| crystal | system | method | remark | result |
|---|---|---|---|---|
| bare Ag(111) | ordered monolayer of the amine C8H19N (R-NH2 → RNH2*, R = octyl) | r²SCAN+rVV10 on rev-vdW-DF2 geometries | not checked against measurements; a small difference, which magnifies errors; at one density or more, not every molecule is bonded to the surface | incremental reaction energy per added molecule (3.97 → 4.63 nm⁻², negative if exothermic) -1.0 eV; incremental reaction energy per added molecule (4.63 → 5.56 nm⁻², negative if exothermic) -1.7 eV |
| bare GeO2(110) in the rutile structure | ordered monolayer of the amine C12H27N (R-NH2 → RNH2*, R = dodecyl) | rev-vdW-DF2 | not checked against measurements; sensitive to the slab's thickness; a small difference, which magnifies errors | incremental reaction energy per added molecule (2.80 → 3.74 nm⁻², negative if exothermic) -1.6 eV |
| bare SnO2(110) in the rutile structure | ordered monolayer of the phosphonic acid C12H24F3O3P (R-PO(OH)2 → RPO3H* + H*, R = 12,12,12-trifluorododecyl, H* on a surface anion) | BEEF-vdW on rev-vdW-DF2 geometries | not checked against measurements; sensitive to the slab's thickness; a small difference, which magnifies errors; at one density or more, a proton has passed between the heads, so the equation gives their average form; at one density or more, protons moved, so the layer isn't quite the equation's product | incremental reaction energy per added molecule (2.33 → 3.11 nm⁻², negative if exothermic) -2.4 eV |
| bare AlN(10-10) | ordered monolayer of the thiol C12H10S (R-SH → RS* + H*, R = biphenyl-4-yl, H* on a surface anion) | BEEF-vdW on rev-vdW-DF2 geometries | not checked against measurements; a small difference, which magnifies errors | incremental reaction energy per added molecule (2.59 → 3.24 nm⁻², negative if exothermic) -4.0 eV; incremental reaction energy per added molecule (3.24 → 4.32 nm⁻², negative if exothermic) -2.3 eV |
| clean (001) surface of monoclinic ZrO2 | ordered monolayer of the thiol C18H38S (R-SH → RS* + H*, R = octadecyl, H* on a surface anion) | optB88-vdW on rev-vdW-DF2 geometries | not checked against measurements; the surface may rebuild to a lower form; a small difference, which magnifies errors; at one density or more, includes a rearrangement of the surface | incremental reaction energy per added molecule (2.48 → 3.73 nm⁻², negative if exothermic) -3.7 eV |